Computed values

With r²SCAN+D4, we obtain for ZnC₂O₄Cl₂ (P1̄) a theoretical density of 2.23 g/cm^3 and a signed distance to the hull of all other phases (positive above) of 68 meV atom⁻¹.
With DFT (PBE), we obtain for YTa₂ (Fd3̄m) a theoretical density of 11.18 g/cm^3, a signed distance to the hull of all other phases (positive above) of 268 meV atom⁻¹, a cohesive energy of 6.55 eV per atom and a DOS at E_F of 2.60 per eV per atom.
Calculations on RbTlH₂ (Cmcm) with DFT (r2SCAN) yield a theoretical density of 4.97 g/cm^3, a signed distance to the hull of all other phases (positive above) of 49 meV atom⁻¹ and a cohesive energy of 1.96 eV per atom.
Calculations on K2ReCl4F2 (I4/mmm) with DFT (r2SCAN) yield a theoretical density of 3.44 g/cm^3, a signed distance to the hull of all other phases (positive above) of 30 meV atom⁻¹ and a cohesive energy of 3.75 eV per atom.
Calculations on CsP3O8 (P1) with DFT (r2SCAN) yield a theoretical density of 2.70 g/cm^3, a signed distance to the hull of all other phases (positive above) of 7 meV atom⁻¹ and a cohesive energy of 5.05 eV per atom.
Calculations on Cs2BaEuCl6 (Fm-3m) with DFT (r2SCAN) yield a theoretical density of 3.26 g/cm^3, a signed distance to the hull of all other phases (positive above) of 50 meV atom⁻¹ and a cohesive energy of 3.91 eV per atom.
With r²SCAN+rVV10, we obtain for RbRhOF4 (C2/m) a theoretical density of 4.68 g/cm^3 and a cohesive energy of 3.79 eV per atom.
Calculations on BaGe₂ (Cmcm) with DFT (r2SCAN) yield a theoretical density of 5.40 g/cm^3, a signed distance to the hull of all other phases (positive above) of 292 meV atom⁻¹, a cohesive energy of 3.60 eV per atom and a DOS at E_F of 0.64 per eV per atom. Experiment gives BaGe2 (orthorhombic BaSi2 type, Pnma) a density of 5.14 g/cm³.
Calculations on BaCdAs (C2/m) with DFT (r2SCAN) yield a theoretical density of 5.71 g/cm^3 and a cohesive energy of 2.94 eV per atom.
With r²SCAN+rVV10, we obtain for TlAuSe (Cmcm) a theoretical density of 9.47 g/cm^3, a signed distance to the hull of all other phases (positive above) of 48 meV atom⁻¹ and a cohesive energy of 3.20 eV per atom.
With DFT (PBE), we obtain for ErMg (Pm3̄m) a theoretical density of 5.96 g/cm^3, a signed distance to the hull of all other phases (positive above) of -8 meV atom⁻¹ and a DOS at E_F of 1.36 per eV per atom.
Calculations on LiTiVO₄ (P4₁) with r²SCAN+U yield a theoretical density of 3.85 g/cm^3 and a signed distance to the hull of all other phases (positive above) of -7 meV atom⁻¹.
With DFT (r2SCAN), we obtain for Bi2CoMnO6 (R3) a theoretical density of 8.74 g/cm^3 and a cohesive energy of 4.44 eV per atom.
With DFT (r2SCAN), we obtain for LiFe₃O₅ (P2₁) a theoretical density of 3.56 g/cm^3 and a cohesive energy of 5.00 eV per atom.
With DFT (r2SCAN), we obtain for CaZn₂Ge₂ (I4/mmm) a theoretical density of 5.47 g/cm^3, a signed distance to the hull of all other phases (positive above) of 22 meV atom⁻¹, a cohesive energy of 2.93 eV per atom and a DOS at E_F of 0.21 per eV per atom.
Calculations on CrI₂ (P3̄1m) with r²SCAN+rVV10 yield a theoretical density of 5.45 g/cm^3, a signed distance to the hull of all other phases (positive above) of 63 meV atom⁻¹, a cohesive energy of 2.75 eV per atom and a DOS at E_F of 0.48 per eV per atom. When CrI2 (phase not stated) is measured, the density is 5.196 g/cm³ and the cohesive energy is 2.65 eV per atom (heats of formation).
Calculations on ZnAl₂GeN₄ (Cmc2₁) with DFT (r2SCAN) yield a theoretical density of 4.74 g/cm^3 and a cohesive energy of 4.93 eV per atom.
With DFT (PBE), we obtain for Tb₂MgGe₂ (P4/mbm) a theoretical density of 7.12 g/cm^3, a signed distance to the hull of all other phases (positive above) of -26 meV atom⁻¹ and a DOS at E_F of 0.32 per eV per atom.
Calculations on orthorhombic inverse perovskite Sr₃SiO with r²SCAN+rVV10 yield a theoretical density of 4.03 g/cm^3, a signed distance to the hull of all other phases (positive above) of -24 meV atom⁻¹ and a cohesive energy of 4.23 eV per atom.
Calculations on Pb₂ZnWO₆ (R3) with DFT (r2SCAN) yield a theoretical density of 9.69 g/cm^3, a signed distance to the hull of all other phases (positive above) of 42 meV atom⁻¹ and a cohesive energy of 5.00 eV per atom.
Calculations on LaSc3O6 (P63/m) with DFT (PBE) yield a theoretical density of 4.44 g/cm^3 and a cohesive energy of 6.99 eV per atom.
With DFT (r2SCAN), we obtain for NiMnO₂ (Fd3̄m) a theoretical density of 6.18 g/cm^3, a signed distance to the hull of all other phases (positive above) of 70 meV atom⁻¹ and a cohesive energy of 4.93 eV per atom.
With DFT (PBE), we obtain for post-perovskite CaPtO₃ a theoretical density of 7.99 g/cm^3, a signed distance to the hull of all other phases (positive above) of 12 meV atom⁻¹ and a cohesive energy of 4.94 eV per atom.
Calculations on KBe4P3 (P4/mmm) with r²SCAN+rVV10 yield a theoretical density of 2.25 g/cm^3 and a cohesive energy of 3.86 eV per atom.